Simulation summary

When RuP₃ (P1̄) is calculated with r2SCAN, the hole mass (at 23° from a) is 0.78 m_e, the hole mass (at 42° from b) is 2.9 m_e and the hole mass (at 23° from the normal to the ab plane) is 6.2 m_e.